Computed values

Formula & Space group & Case & observed & Functional & Electron affinity (EA) [eV] \\
\hline
aluminium oxide (11$\bar{2}$0) & R3m, No. 160 & d$_{slab}$ = 7.6 Å & Al2O3 (amorphous): electron affinity 3 eV & HSE06@PBE & 3.18 \\